Compound, Space group, Method, Absolute value of eQV_zz/h at the oxygen nucleus [MHz], Highest pure quadrupole resonance frequency of oxygen [MHz]
BO3Rb2, P63/mmc, DFT (r2SCAN), 3.49, 0.961